{"formula": "SbAs", "sg": "R3m", "xc": "DFT-r2SCAN", "net magnetic moment [μB/atom]": 0.0}
{"formula": "Li4ZnIrO6", "sg": "C2", "xc": "DFT-r2SCAN", "density [g/cm³]": 5.95, "energy above competing phases [meV/atom]": 21, "cohesive energy [eV/atom]": 4.32}
{"formula": "MgCuGa", "sg": "P-62m", "xc": "DFT-r2SCAN", "formation energy [eV/atom]": -0.2}
{"formula": "HfCo2Be", "sg": "Fm-3m", "xc": "DFT-r2SCAN", "formation energy [eV/atom]": -0.2}